DFT results

Formula; Space group; System; Functional; Result
NiFe; -; slab model of the (110) surface, slab thickness ca. 9 Å, Miller indices {100} in the underlying cubic lattice, Ru substitution at the outermost Fe positions; PBEsol; "avg. NN distance rNN 2.450 angstrom; thickness excluding van der Waals radii 7.117 angstrom; distance from a substituted site to the nearest host atom in the film 2.494 angstrom"
Ti3Co2Al(110) surface; P4/mmm, #123; 6.0 Å thick layer; PBEsol; "avg. NN distance rNN 2.479 angstrom; film thickness (nucleus to nucleus) 4.430 angstrom; minimum interatomic distance 2.352 angstrom"